Calculated properties

ωB97M-V//ωB97X-D3(BJ) predicts that the reactant complex of the gas-phase oxidative addition TaHCp2 + Si2H6 → TaH(SiH3)2Cp2 (triplet state) (remark: not checked against measurements; strong spin-orbit coupling is left out) has a H − H(separated reactants) at 298 K of -14.5 kJ/mol.

optB86b-vdW on r2SCAN geometries predicts that interstitial Fe diffusion in hexagonal Nb1 Si2 (P6222) has a magnetic moment of the iron atom in the minimum-energy configuration of 0 μB.

rev-vdW-DF2 predicts that the reaction CH3OH* → CH3* + OH* on Ru(10-15) precovered with 1.2 dmpd per nm² (1.69 nm² cell, dmpd: 2,4-dimethylpentadienyl) (remark: this method missed its lab check on clean surfaces' barriers) has an activation energy (E_a) relative to the adsorbed reactant state of 1.40 eV, an E_a,rev (from separately adsorbed products) of 2.58 eV and an E_a,app (from the gas-phase reactant) of 0.45 eV.

harmonic transition-state theory on optB88-vdW//rev-vdW-DF2 gives the reaction AlF3* → AlF2* + F* on Al-terminated D023-ZrAl3(110) (remark: the same calculation in rev-vdW-DF2 missed its lab check on barriers) a log10 of the rate constant of the forward reaction in s⁻¹ at 200 °C of 7.5, a log10 of the rate constant of the forward reaction in s⁻¹ at 300 °C of 8.5, a log10 of the rate constant of the forward reaction in s⁻¹ at 400 °C of 9.2, a log₁₀(k_−1/s⁻¹), reverse step, per site with θ = 1 for each reacting adsorbate, T = 300 °C of 10.8 and a log10 of the fraction of gas-phase collisions with the surface that lead to reaction at 300 °C of 0.0.